Relaxed structures from a DFT study of Si3H8 adsorbed on Ni/Si-terminated NiSi(111) precovered with 6.9 Cl per nm²

They can include metastable forms and reference structures, such as a clean host or a free molecule. Learned potentials proposed many of the starting structures, and made any amorphous part.

A slab (Cl8H8Ni42Si51), relaxed in rev-vdW-DF2 with the first 51 atoms held:
109
Lattice="12.2077 0 0 -3.6401 9.4845 0 0 0 27.5" pbc="T T F"
Si 10.925 0.632 6
Si 5.643 3.794 6
Si 0.36 6.955 6
Ni 10.224 2.833 6.214
Ni 4.942 5.995 6.214
Ni -0.341 9.156 6.214
Si 5.426 0.475 6.349
Si 0.144 3.637 6.349
Si 7.069 6.798 6.349
Si 1.746 1.488 6.425
Si 8.671 4.65 6.425
Si 3.389 7.811 6.425
Ni 3.874 2.291 6.56
Ni -1.409 5.453 6.56
Ni 5.516 8.614 6.56
Si 8.455 1.331 6.774
Si 3.172 4.492 6.774
Si -2.11 7.654 6.774
Ni 6.365 2.25 7.511
Ni 1.083 5.412 7.511
Ni 8.008 8.573 7.511
Ni -0.119 1.743 7.78
Ni 6.806 4.905 7.78
Ni 1.523 8.066 7.78
Si 9.998 2.662 8.517
Si 4.716 5.824 8.517
Si -0.567 8.985 8.517
Ni 2.372 1.702 8.731
Ni 9.297 4.863 8.731
Ni 4.015 8.025 8.731
Si 6.102 0.357 8.942
Si 4.499 2.505 8.866
Si 0.82 3.518 8.942
Si -0.783 5.667 8.866
Si 7.745 6.68 8.942
Si 6.142 8.828 8.866
Ni 8.229 1.16 9.077
Ni 2.947 4.321 9.077
Ni -2.336 7.483 9.077
Si 0.603 0.2 9.291
Si 7.528 3.361 9.291
Si 2.246 6.522 9.291
Ni 10.721 1.119 10.028
Ni 5.438 4.28 10.028
Ni 0.156 7.441 10.028
Ni 4.236 0.612 10.296
Ni -1.046 3.773 10.296
Ni 5.879 6.934 10.296
Si 2.147 1.531 11.033
Si 9.072 4.692 11.033
Si 3.789 7.854 11.033
Ni 1.438 3.751 11.203
Ni 8.373 6.933 11.213
Ni 6.697 0.581 11.283
Si 8.845 1.392 11.414
Si 5.153 2.397 11.397
Si 3.579 4.534 11.414
Si -0.134 5.556 11.427
Si -1.7 7.718 11.42
Si 6.792 8.728 11.4
Ni 2.028 6.306 11.503
Ni 0.389 0.043 11.564
Ni 7.313 3.213 11.584
Si -0.315 2.244 11.766
Si 6.635 5.415 11.754
Si 1.297 8.529 11.85
Ni 4.461 6.266 12.72
Ni 3.276 2.647 12.828
Ni 9.692 3.113 12.776
Ni -1.985 5.791 12.845
Ni -0.865 9.432 12.796
Ni 4.941 8.954 12.852
Si 6.561 0.293 13.639
Ni 5.747 2.475 13.566
Si 1.277 3.523 13.551
Ni 0.493 5.71 13.603
Si 8.229 6.678 13.55
Ni 7.386 8.84 13.569
Si 2.535 6.595 13.772
Ni -0.51 1.915 13.914
Ni 6.467 5.043 13.905
Si 0.87 0.068 13.992
Si 7.807 3.139 14.017
Si 4.293 4.283 14.082
Ni 1.112 8.301 14.121
Si 9.529 1.11 14.166
Si -1.06 7.425 14.161
Si 4.124 1.082 14.307
Si -1.073 4.172 14.281
Si 5.862 7.3 14.262
H 0.791 8.183 15.704
Cl 0.556 1.131 15.902
Cl 7.553 4.247 15.904
Cl 3.735 4.491 16.105
Cl 9.153 1.178 16.246
Cl -1.72 7.487 16.191
H 2.917 6.976 16.306
Cl 5.713 7.335 16.338
Cl 3.815 1.308 16.365
Cl -1.217 4.208 16.355
Si 2.07 8.158 16.629
H 2.877 9.408 16.599
H 0.372 6.366 18.557
Si 1.007 7.712 18.689
H -1.723 9.401 18.692
H 3.826 1.169 19.549
Si -0.486 9.322 19.517
H 2.162 7.587 19.639
H -0.847 8.934 20.914

A slab (Cl8H8Ni42Si51), relaxed in rev-vdW-DF2 with the first 51 atoms held:
109
Lattice="12.2077 0 0 -3.6401 9.4845 0 0 0 27.5" pbc="T T F"
Si 10.925 0.632 6
Si 5.643 3.794 6
Si 0.36 6.955 6
Ni 10.224 2.833 6.214
Ni 4.942 5.995 6.214
Ni -0.341 9.156 6.214
Si 5.426 0.475 6.349
Si 0.144 3.637 6.349
Si 7.069 6.798 6.349
Si 1.746 1.488 6.425
Si 8.671 4.65 6.425
Si 3.389 7.811 6.425
Ni 3.874 2.291 6.56
Ni -1.409 5.453 6.56
Ni 5.516 8.614 6.56
Si 8.455 1.331 6.774
Si 3.172 4.492 6.774
Si -2.11 7.654 6.774
Ni 6.365 2.25 7.511
Ni 1.083 5.412 7.511
Ni 8.008 8.573 7.511
Ni -0.119 1.743 7.78
Ni 6.806 4.905 7.78
Ni 1.523 8.066 7.78
Si 9.998 2.662 8.517
Si 4.716 5.824 8.517
Si -0.567 8.985 8.517
Ni 2.372 1.702 8.731
Ni 9.297 4.863 8.731
Ni 4.015 8.025 8.731
Si 6.102 0.357 8.942
Si 4.499 2.505 8.866
Si 0.82 3.518 8.942
Si -0.783 5.667 8.866
Si 7.745 6.68 8.942
Si 6.142 8.828 8.866
Ni 8.229 1.16 9.077
Ni 2.947 4.321 9.077
Ni -2.336 7.483 9.077
Si 0.603 0.2 9.291
Si 7.528 3.361 9.291
Si 2.246 6.522 9.291
Ni 10.721 1.119 10.028
Ni 5.438 4.28 10.028
Ni 0.156 7.441 10.028
Ni 4.236 0.612 10.296
Ni -1.046 3.773 10.296
Ni 5.879 6.934 10.296
Si 2.147 1.531 11.033
Si 9.072 4.692 11.033
Si 3.789 7.854 11.033
Ni 6.719 0.615 11.207
Ni 8.387 6.909 11.173
Ni 1.38 3.719 11.311
Si 8.863 1.37 11.389
Si 5.109 2.404 11.417
Si 3.521 4.498 11.412
Si -0.121 5.551 11.376
Si -1.705 7.698 11.418
Si 6.842 8.709 11.495
Ni 0.414 0.004 11.608
Ni 7.294 3.204 11.591
Ni 2.026 6.364 11.615
Si 1.372 8.568 11.728
Si -0.462 2.207 11.824
Si 6.613 5.406 11.752
Ni 4.437 6.257 12.624
Ni 9.685 3.135 12.691
Ni -0.756 9.388 12.712
Ni -1.97 5.776 12.815
Ni 4.963 8.919 12.833
Ni 3.184 2.587 12.993
Si 6.625 0.386 13.537
Si 1.26 1.224 13.485
Ni 0.469 5.552 13.546
Si 8.221 6.58 13.476
Ni 5.658 2.528 13.577
Ni 7.45 8.823 13.801
Ni 6.442 5.038 13.918
Ni 1.286 8.143 13.888
Si 7.777 3.05 13.953
Si 2.573 6.125 14.001
Si -0.895 7.396 14.012
Ni 11.414 1.907 14.087
Si 5.851 7.245 14.131
Si 9.266 1.081 14.239
Si 4.295 0.886 14.301
Si 1.477 3.647 14.271
Si -1.179 4.182 14.309
Si 4.247 4.325 14.271
H 8.346 8.364 14.977
Si -0.16 0.429 15.734
H 1.338 0.581 15.74
H 11.449 1.962 15.687
Cl 7.575 4.153 15.825
Cl 2.441 7.319 15.854
Cl -1.452 7.59 16.033
H 5.868 7.337 16.173
Cl 8.762 0.866 16.337
Cl -1.559 4.405 16.35
Cl 4.097 0.959 16.364
Cl 1.554 3.37 16.367
Cl 4.432 4.539 16.385
Si 6.195 7.466 17.679
Si 7.74 9.228 17.896
H 6.797 6.165 18.091
H 4.901 7.696 18.382
H -3.214 8.731 18.549
H 10.846 0.899 18.673

A slab (Cl8H8Ni42Si51), relaxed in rev-vdW-DF2 with the first 51 atoms held:
109
Lattice="12.2077 0 0 -3.6401 9.4845 0 0 0 27.5" pbc="T T F"
Si 10.925 0.632 6
Si 5.643 3.794 6
Si 0.36 6.955 6
Ni 10.224 2.833 6.214
Ni 4.942 5.995 6.214
Ni -0.341 9.156 6.214
Si 5.426 0.475 6.349
Si 0.144 3.637 6.349
Si 7.069 6.798 6.349
Si 1.746 1.488 6.425
Si 8.671 4.65 6.425
Si 3.389 7.811 6.425
Ni 3.874 2.291 6.56
Ni -1.409 5.453 6.56
Ni 5.516 8.614 6.56
Si 8.455 1.331 6.774
Si 3.172 4.492 6.774
Si -2.11 7.654 6.774
Ni 6.365 2.25 7.511
Ni 1.083 5.412 7.511
Ni 8.008 8.573 7.511
Ni -0.119 1.743 7.78
Ni 6.806 4.905 7.78
Ni 1.523 8.066 7.78
Si 9.998 2.662 8.517
Si 4.716 5.824 8.517
Si -0.567 8.985 8.517
Ni 2.372 1.702 8.731
Ni 9.297 4.863 8.731
Ni 4.015 8.025 8.731
Si 6.102 0.357 8.942
Si 4.499 2.505 8.866
Si 0.82 3.518 8.942
Si -0.783 5.667 8.866
Si 7.745 6.68 8.942
Si 6.142 8.828 8.866
Ni 8.229 1.16 9.077
Ni 2.947 4.321 9.077
Ni -2.336 7.483 9.077
Si 0.603 0.2 9.291
Si 7.528 3.361 9.291
Si 2.246 6.522 9.291
Ni 10.721 1.119 10.028
Ni 5.438 4.28 10.028
Ni 0.156 7.441 10.028
Ni 4.236 0.612 10.296
Ni -1.046 3.773 10.296
Ni 5.879 6.934 10.296
Si 2.147 1.531 11.033
Si 9.072 4.692 11.033
Si 3.789 7.854 11.033
Ni 1.437 3.749 11.201
Ni 8.376 6.933 11.209
Ni 6.694 0.58 11.289
Si 8.844 1.389 11.415
Si 5.154 2.397 11.394
Si 3.577 4.532 11.414
Si -0.131 5.556 11.432
Si -1.697 7.719 11.422
Si 6.795 8.727 11.399
Ni 2.028 6.308 11.506
Ni 0.391 0.042 11.562
Ni 7.315 3.214 11.583
Si 6.64 5.415 11.749
Si -0.315 2.243 11.769
Si 1.293 8.528 11.857
Ni 4.469 6.266 12.708
Ni 3.277 2.644 12.827
Ni 9.692 3.113 12.774
Ni -1.984 5.789 12.844
Ni 4.944 8.95 12.847
Ni -0.863 9.434 12.801
Si 1.274 3.517 13.55
Si 8.234 6.682 13.546
Si 6.563 0.288 13.646
Ni 5.749 2.475 13.559
Ni 0.501 5.712 13.608
Ni 7.388 8.844 13.569
Si 2.546 6.624 13.762
Ni -0.52 1.915 13.918
Ni 6.473 5.042 13.898
Si 0.871 0.078 13.991
Si 7.808 3.134 14.015
Si 4.3 4.287 14.065
Ni 1.105 8.298 14.134
Si 9.521 1.103 14.171
Si -1.063 7.425 14.156
Si 4.134 1.085 14.316
Si -1.075 4.174 14.282
Si 5.87 7.297 14.257
H 0.908 8.423 15.773
Cl 0.557 1.137 15.904
Cl 7.545 4.243 15.9
Cl 3.713 4.562 16.073
Cl 9.082 1.146 16.242
Cl -1.726 7.486 16.189
Cl 5.75 7.325 16.332
Cl 3.84 1.37 16.363
Cl -1.254 4.189 16.355
H 3.104 7.574 16.561
H 1.113 6.147 16.732
Si 1.64 7.534 16.824
H 1.839 0.252 18.644
H 5.52 0.402 18.926
Si 1.177 8.568 18.891
H -1.738 7.413 19.383
Si -1.083 8.749 19.496
H 1.861 7.658 19.87
H -1.144 9.195 20.92

A slab (Cl8H8Ni42Si51), relaxed in rev-vdW-DF2 with the first 51 atoms held:
109
Lattice="12.2077 0 0 -3.6401 9.4845 0 0 0 27.5" pbc="T T F"
Si 10.925 0.632 6
Si 5.643 3.794 6
Si 0.36 6.955 6
Ni 10.224 2.833 6.214
Ni 4.942 5.995 6.214
Ni -0.341 9.156 6.214
Si 5.426 0.475 6.349
Si 0.144 3.637 6.349
Si 7.069 6.798 6.349
Si 1.746 1.488 6.425
Si 8.671 4.65 6.425
Si 3.389 7.811 6.425
Ni 3.874 2.291 6.56
Ni -1.409 5.453 6.56
Ni 5.516 8.614 6.56
Si 8.455 1.331 6.774
Si 3.172 4.492 6.774
Si -2.11 7.654 6.774
Ni 6.365 2.25 7.511
Ni 1.083 5.412 7.511
Ni 8.008 8.573 7.511
Ni -0.119 1.743 7.78
Ni 6.806 4.905 7.78
Ni 1.523 8.066 7.78
Si 9.998 2.662 8.517
Si 4.716 5.824 8.517
Si -0.567 8.985 8.517
Ni 2.372 1.702 8.731
Ni 9.297 4.863 8.731
Ni 4.015 8.025 8.731
Si 6.102 0.357 8.942
Si 4.499 2.505 8.866
Si 0.82 3.518 8.942
Si -0.783 5.667 8.866
Si 7.745 6.68 8.942
Si 6.142 8.828 8.866
Ni 8.229 1.16 9.077
Ni 2.947 4.321 9.077
Ni -2.336 7.483 9.077
Si 0.603 0.2 9.291
Si 7.528 3.361 9.291
Si 2.246 6.522 9.291
Ni 10.721 1.119 10.028
Ni 5.438 4.28 10.028
Ni 0.156 7.441 10.028
Ni 4.236 0.612 10.296
Ni -1.046 3.773 10.296
Ni 5.879 6.934 10.296
Si 2.147 1.531 11.033
Si 9.072 4.692 11.033
Si 3.789 7.854 11.033
Ni 6.728 0.603 11.169
Ni 8.34 6.867 11.218
Ni 1.392 3.735 11.326
Si 8.879 1.352 11.384
Si 5.135 2.4 11.411
Si 3.543 4.508 11.386
Si -0.142 5.557 11.38
Ni 7.321 3.134 11.512
Si -1.734 7.641 11.452
Si 6.85 8.691 11.484
Ni -3.234 9.442 11.544
Ni 2.034 6.359 11.616
Si 1.393 8.567 11.708
Si -0.362 2.195 11.821
Si 6.613 5.355 11.783
Ni 4.472 6.277 12.6
Ni 9.726 3.09 12.705
Ni -0.719 9.363 12.703
Ni 4.98 8.953 12.815
Ni 3.25 2.556 12.904
Ni -2.019 5.769 12.894
Si 6.663 0.4 13.513
Ni 0.496 5.488 13.512
Si 1.121 0.783 13.582
Ni 5.77 2.55 13.553
Si 7.81 3.437 13.807
Ni 1.378 8.131 13.848
Ni 7.518 8.937 13.82
Ni 6.348 5.136 13.995
Si 2.574 6.061 13.998
Si -0.785 7.364 13.999
Si 9.409 1.149 14.1
Ni -0.658 1.988 14.107
Si 1.403 3.442 14.142
Si 4.193 4.304 14.058
Si 5.877 7.362 14.107
Si 8.336 6.324 14.233
H 8.693 7.964 14.189
Si 4.346 0.905 14.255
Si -1.172 4.206 14.341
Si 11.881 0.39 15.822
H -0.614 1.961 15.778
Cl 2.468 7.246 15.837
H 1.167 0.388 16.036
H 5.428 7.59 16.002
Cl 8.67 1.278 16.12
Cl 5.031 4.531 16.074
Cl -1.073 7.58 16.053
Cl 4.201 0.998 16.322
Cl 1.771 3.41 16.251
Cl -1.608 4.301 16.37
Cl 8.185 6.36 16.395
Si 5.476 7.82 17.552
H 4.172 8.427 17.94
Si 7.3 9.242 17.89
H 5.626 6.485 18.192
H 10.55 1 18.624
H 8.402 8.557 18.632

A slab (Cl8H8Ni42Si51), relaxed in rev-vdW-DF2 with the first 51 atoms held:
109
Lattice="12.2077 0 0 -3.6401 9.4845 0 0 0 27.5" pbc="T T F"
Si 10.925 0.632 6
Si 5.643 3.794 6
Si 0.36 6.955 6
Ni 10.224 2.833 6.214
Ni 4.942 5.995 6.214
Ni -0.341 9.156 6.214
Si 5.426 0.475 6.349
Si 0.144 3.637 6.349
Si 7.069 6.798 6.349
Si 1.746 1.488 6.425
Si 8.671 4.65 6.425
Si 3.389 7.811 6.425
Ni 3.874 2.291 6.56
Ni -1.409 5.453 6.56
Ni 5.516 8.614 6.56
Si 8.455 1.331 6.774
Si 3.172 4.492 6.774
Si -2.11 7.654 6.774
Ni 6.365 2.25 7.511
Ni 1.083 5.412 7.511
Ni 8.008 8.573 7.511
Ni -0.119 1.743 7.78
Ni 6.806 4.905 7.78
Ni 1.523 8.066 7.78
Si 9.998 2.662 8.517
Si 4.716 5.824 8.517
Si -0.567 8.985 8.517
Ni 2.372 1.702 8.731
Ni 9.297 4.863 8.731
Ni 4.015 8.025 8.731
Si 6.102 0.357 8.942
Si 4.499 2.505 8.866
Si 0.82 3.518 8.942
Si -0.783 5.667 8.866
Si 7.745 6.68 8.942
Si 6.142 8.828 8.866
Ni 8.229 1.16 9.077
Ni 2.947 4.321 9.077
Ni -2.336 7.483 9.077
Si 0.603 0.2 9.291
Si 7.528 3.361 9.291
Si 2.246 6.522 9.291
Ni 10.721 1.119 10.028
Ni 5.438 4.28 10.028
Ni 0.156 7.441 10.028
Ni 4.236 0.612 10.296
Ni -1.046 3.773 10.296
Ni 5.879 6.934 10.296
Si 2.147 1.531 11.033
Si 9.072 4.692 11.033
Si 3.789 7.854 11.033
Ni 1.438 3.749 11.194
Ni 8.372 6.934 11.217
Ni 6.696 0.583 11.289
Si 8.845 1.395 11.411
Si 5.156 2.397 11.398
Si 3.576 4.528 11.411
Si -0.129 5.556 11.438
Si -1.699 7.713 11.428
Si 6.795 8.728 11.395
Ni 2.03 6.311 11.511
Ni 0.39 0.041 11.562
Ni 7.314 3.211 11.581
Si -0.312 2.243 11.761
Si 6.639 5.414 11.758
Si 1.301 8.529 11.85
Ni 4.462 6.259 12.698
Ni 3.278 2.637 12.822
Ni 9.691 3.116 12.779
Ni -1.984 5.795 12.849
Ni 4.947 8.955 12.834
Ni -0.863 9.428 12.798
Si 1.279 3.522 13.542
Si 6.571 0.286 13.649
Ni 5.751 2.47 13.571
Ni 0.504 5.715 13.617
Si 8.218 6.662 13.557
Ni 7.39 8.825 13.565
Si 2.55 6.599 13.784
Ni -0.507 1.923 13.906
Ni 6.451 5.052 13.911
Si 0.869 0.077 13.99
Si 7.805 3.167 14.016
Si 9.54 1.109 14.137
Si 4.29 4.272 14.078
Ni 1.131 8.291 14.11
Si -1.029 7.422 14.17
Si 4.13 1.067 14.306
Si -1.072 4.18 14.284
Si 5.831 7.309 14.257
Cl 0.519 1.141 15.895
Cl 7.539 4.262 15.917
H 1.438 8.267 15.883
Cl 3.674 4.493 16.082
Cl 9.194 1.18 16.215
Cl -1.745 7.522 16.165
Cl 3.721 1.256 16.341
Cl 5.513 7.356 16.31
Cl -1.222 4.228 16.356
H 6.578 1.496 17.383
H 2.629 6.792 17.379
Si 1.754 7.997 17.376
H 0.445 7.657 18
Si 6.357 0.412 18.382
H 7.673 0.018 18.977
H 3.55 1.438 19.492
Si 4.893 1.132 20.069
H 5.421 2.354 20.744
H 4.74 0.048 21.084

A slab (Cl8H8Ni42Si51), relaxed in rev-vdW-DF2 with the first 51 atoms held:
109
Lattice="12.2077 0 0 -3.6401 9.4845 0 0 0 27.5" pbc="T T F"
Si 10.925 0.632 6
Si 5.643 3.794 6
Si 0.36 6.955 6
Ni 10.224 2.833 6.214
Ni 4.942 5.995 6.214
Ni -0.341 9.156 6.214
Si 5.426 0.475 6.349
Si 0.144 3.637 6.349
Si 7.069 6.798 6.349
Si 1.746 1.488 6.425
Si 8.671 4.65 6.425
Si 3.389 7.811 6.425
Ni 3.874 2.291 6.56
Ni -1.409 5.453 6.56
Ni 5.516 8.614 6.56
Si 8.455 1.331 6.774
Si 3.172 4.492 6.774
Si -2.11 7.654 6.774
Ni 6.365 2.25 7.511
Ni 1.083 5.412 7.511
Ni 8.008 8.573 7.511
Ni -0.119 1.743 7.78
Ni 6.806 4.905 7.78
Ni 1.523 8.066 7.78
Si 9.998 2.662 8.517
Si 4.716 5.824 8.517
Si -0.567 8.985 8.517
Ni 2.372 1.702 8.731
Ni 9.297 4.863 8.731
Ni 4.015 8.025 8.731
Si 6.102 0.357 8.942
Si 4.499 2.505 8.866
Si 0.82 3.518 8.942
Si -0.783 5.667 8.866
Si 7.745 6.68 8.942
Si 6.142 8.828 8.866
Ni 8.229 1.16 9.077
Ni 2.947 4.321 9.077
Ni -2.336 7.483 9.077
Si 0.603 0.2 9.291
Si 7.528 3.361 9.291
Si 2.246 6.522 9.291
Ni 10.721 1.119 10.028
Ni 5.438 4.28 10.028
Ni 0.156 7.441 10.028
Ni 4.236 0.612 10.296
Ni -1.046 3.773 10.296
Ni 5.879 6.934 10.296
Si 2.147 1.531 11.033
Si 9.072 4.692 11.033
Si 3.789 7.854 11.033
Ni 1.442 3.746 11.187
Ni 8.367 6.929 11.229
Ni 6.701 0.589 11.285
Si 8.846 1.388 11.414
Si 5.157 2.4 11.392
Si 3.573 4.532 11.417
Si -1.705 7.701 11.416
Si 6.794 8.73 11.397
Si -0.12 5.556 11.458
Ni 2.037 6.326 11.54
Ni 0.388 0.054 11.585
Ni 7.318 3.213 11.582
Si -0.316 2.25 11.759
Si 6.623 5.408 11.759
Si 1.31 8.535 11.781
Ni 4.445 6.251 12.729
Ni -0.871 9.435 12.738
Ni 3.285 2.627 12.825
Ni 9.704 3.106 12.768
Ni 4.942 8.947 12.839
Ni -1.985 5.786 12.86
Si 1.296 3.54 13.537
Ni 5.765 2.448 13.55
Ni 0.498 5.724 13.645
Si 8.228 6.665 13.573
Ni 7.372 8.813 13.571
Si 6.555 0.235 13.659
Ni -0.471 1.88 13.896
Ni 6.468 5.03 13.911
Si 2.55 6.609 13.879
Si 7.818 3.118 14.018
Ni 1.077 8.254 13.954
Si -2.762 9.435 13.994
Si 4.302 4.247 14.082
Si 9.551 1.101 14.153
Si -1.067 7.42 14.211
Si 4.169 1.011 14.261
Si -1.059 4.146 14.271
Si 5.827 7.287 14.267
Cl 0.639 1.114 15.848
Cl 7.542 4.221 15.905
Cl 3.733 4.386 16.099
Cl 9.23 1.161 16.232
Cl 3.928 1.031 16.319
Cl -1.243 4.153 16.333
Cl 5.54 7.301 16.316
Cl -1.533 7.489 16.274
H 2.96 9.037 16.81
H 1.293 6.07 17.09
Si 2.97 9.418 18.257
H 6.521 1.422 18.364
Si 1.292 6.075 18.585
H 4.268 8.969 18.846
H -0.107 8.909 19.01
H 0.138 5.26 19.071
H 2.561 5.437 19.055
Si 1.216 8.294 19.336
H 1.404 8.35 20.82

A slab (Cl8H8Ni42Si51), relaxed in rev-vdW-DF2 with the first 51 atoms held:
109
Lattice="12.2077 0 0 -3.6401 9.4845 0 0 0 30" pbc="T T F"
Si 10.925 0.632 6
Si 5.643 3.794 6
Si 0.36 6.955 6
Ni 10.224 2.833 6.214
Ni 4.942 5.995 6.214
Ni -0.341 9.156 6.214
Si 5.426 0.475 6.349
Si 0.144 3.637 6.349
Si 7.069 6.798 6.349
Si 1.746 1.488 6.425
Si 8.671 4.65 6.425
Si 3.389 7.811 6.425
Ni 3.874 2.291 6.56
Ni -1.409 5.453 6.56
Ni 5.516 8.614 6.56
Si 8.455 1.331 6.774
Si 3.172 4.492 6.774
Si -2.11 7.654 6.774
Ni 6.365 2.25 7.511
Ni 1.083 5.412 7.511
Ni 8.008 8.573 7.511
Ni -0.119 1.743 7.78
Ni 6.806 4.905 7.78
Ni 1.523 8.066 7.78
Si 9.998 2.662 8.517
Si 4.716 5.824 8.517
Si -0.567 8.985 8.517
Ni 2.372 1.702 8.731
Ni 9.297 4.863 8.731
Ni 4.015 8.025 8.731
Si 6.102 0.357 8.942
Si 4.499 2.505 8.866
Si 0.82 3.518 8.942
Si -0.783 5.667 8.866
Si 7.745 6.68 8.942
Si 6.142 8.828 8.866
Ni 8.229 1.16 9.077
Ni 2.947 4.321 9.077
Ni -2.336 7.483 9.077
Si 0.603 0.2 9.291
Si 7.528 3.361 9.291
Si 2.246 6.522 9.291
Ni 10.721 1.119 10.028
Ni 5.438 4.28 10.028
Ni 0.156 7.441 10.028
Ni 4.236 0.612 10.296
Ni -1.046 3.773 10.296
Ni 5.879 6.934 10.296
Si 2.147 1.531 11.033
Si 9.072 4.692 11.033
Si 3.789 7.854 11.033
Ni 6.725 0.605 11.232
Ni 8.365 6.908 11.187
Ni 1.421 3.751 11.273
Si 8.862 1.38 11.419
Si 5.154 2.407 11.398
Si 3.566 4.554 11.42
Si -0.124 5.559 11.399
Si -1.709 7.691 11.421
Ni 0.395 0 11.537
Si 6.803 8.716 11.459
Ni 7.316 3.214 11.59
Ni 2.038 6.369 11.571
Si -0.331 2.212 11.781
Si 6.608 5.411 11.764
Si 1.339 8.568 11.764
Ni 9.701 3.114 12.746
Ni -0.839 9.417 12.73
Ni 3.298 2.632 12.832
Ni -1.994 5.791 12.836
Ni 4.417 6.266 12.793
Ni 4.938 8.948 12.867
Si 8.218 6.698 13.536
Si 6.579 0.347 13.576
Ni 5.728 2.496 13.58
Si 1.27 3.405 13.638
Ni 0.491 5.633 13.562
Ni 7.422 8.884 13.644
Si 0.906 0.291 13.873
Ni 6.462 5.037 13.907
Ni 1.163 8.222 13.926
Ni -0.562 1.937 13.956
Si 7.806 3.1 14.002
Si 2.532 6.351 14.02
Si -0.996 7.417 14.097
Si 9.503 1.098 14.215
Si 4.277 4.26 14.15
Si 4.164 0.99 14.275
Si -1.095 4.179 14.271
Si 5.871 7.309 14.284
Cl 7.601 4.273 15.852
Cl 2.255 7.446 15.918
Cl -1.599 7.55 16.11
Cl 3.793 4.331 16.201
Cl 3.82 1.022 16.319
Cl 9.086 1.16 16.286
Cl -1.217 4.154 16.345
Cl 5.716 7.307 16.352
H 0.441 1.305 17.22
Si 0.379 1.01 18.686
H 11.212 0.526 19.016
H -2.287 9.4 18.982
H 2.221 3.459 19.499
H -0.132 3.971 19.723
Si 0.903 2.915 19.96
Si 1.018 2.424 22.253
H 2.072 1.396 22.5
H -0.291 1.884 22.726
H 1.346 3.647 23.043

A slab (Cl8H8Ni42Si51), relaxed in rev-vdW-DF2 with the first 51 atoms held:
109
Lattice="12.2077 0 0 -3.6401 9.4845 0 0 0 30" pbc="T T F"
Si 10.925 0.632 6
Si 5.643 3.794 6
Si 0.36 6.955 6
Ni 10.224 2.833 6.214
Ni 4.942 5.995 6.214
Ni -0.341 9.156 6.214
Si 5.426 0.475 6.349
Si 0.144 3.637 6.349
Si 7.069 6.798 6.349
Si 1.746 1.488 6.425
Si 8.671 4.65 6.425
Si 3.389 7.811 6.425
Ni 3.874 2.291 6.56
Ni -1.409 5.453 6.56
Ni 5.516 8.614 6.56
Si 8.455 1.331 6.774
Si 3.172 4.492 6.774
Si -2.11 7.654 6.774
Ni 6.365 2.25 7.511
Ni 1.083 5.412 7.511
Ni 8.008 8.573 7.511
Ni -0.119 1.743 7.78
Ni 6.806 4.905 7.78
Ni 1.523 8.066 7.78
Si 9.998 2.662 8.517
Si 4.716 5.824 8.517
Si -0.567 8.985 8.517
Ni 2.372 1.702 8.731
Ni 9.297 4.863 8.731
Ni 4.015 8.025 8.731
Si 6.102 0.357 8.942
Si 4.499 2.505 8.866
Si 0.82 3.518 8.942
Si -0.783 5.667 8.866
Si 7.745 6.68 8.942
Si 6.142 8.828 8.866
Ni 8.229 1.16 9.077
Ni 2.947 4.321 9.077
Ni -2.336 7.483 9.077
Si 0.603 0.2 9.291
Si 7.528 3.361 9.291
Si 2.246 6.522 9.291
Ni 10.721 1.119 10.028
Ni 5.438 4.28 10.028
Ni 0.156 7.441 10.028
Ni 4.236 0.612 10.296
Ni -1.046 3.773 10.296
Ni 5.879 6.934 10.296
Si 2.147 1.531 11.033
Si 9.072 4.692 11.033
Si 3.789 7.854 11.033
Ni 1.44 3.746 11.187
Ni 8.365 6.928 11.228
Ni 6.704 0.589 11.273
Si 8.849 1.392 11.416
Si 5.157 2.399 11.398
Si 3.574 4.53 11.418
Si -1.706 7.702 11.416
Si 6.795 8.73 11.398
Si -0.124 5.554 11.459
Ni 2.036 6.322 11.537
Ni 0.39 0.055 11.59
Ni 7.319 3.212 11.575
Si -0.317 2.25 11.765
Si 6.621 5.408 11.764
Si 1.311 8.535 11.778
Ni 4.442 6.255 12.731
Ni -0.867 9.437 12.742
Ni 3.285 2.632 12.834
Ni 9.701 3.106 12.782
Ni 4.939 8.954 12.833
Ni -1.989 5.787 12.866
Si 1.29 3.539 13.535
Si 6.55 0.247 13.636
Ni 5.765 2.47 13.561
Ni 0.493 5.725 13.645
Si 8.218 6.668 13.574
Ni 7.366 8.818 13.58
Ni -0.468 1.875 13.907
Ni 6.449 5.049 13.922
Si 2.545 6.614 13.872
Si 7.815 3.158 14.015
Ni 1.076 8.262 13.953
Si -2.762 9.417 14.001
Si 4.284 4.258 14.097
Si 9.552 1.102 14.153
Si -1.068 7.423 14.218
Si 4.182 1.019 14.267
Si -1.057 4.146 14.284
Si 5.81 7.304 14.275
Cl 0.673 1.105 15.851
Cl 7.547 4.27 15.904
Cl 3.669 4.391 16.107
Cl 9.103 1.17 16.212
Cl 4.064 0.981 16.34
Cl 5.481 7.332 16.32
Cl -1.494 7.481 16.287
Cl -1.214 4.142 16.351
H 11.133 1.496 18.654
H -0.815 5.244 19.479
H 1.079 1.094 19.685
Si -0.392 1.16 19.941
H 7.707 9.3 20.392
H 1.342 4.874 20.516
Si -0.13 4.91 20.764
Si -0.861 2.818 21.532
H 9.871 2.864 21.779
H -0.422 5.989 21.754
H -0.189 2.486 22.827
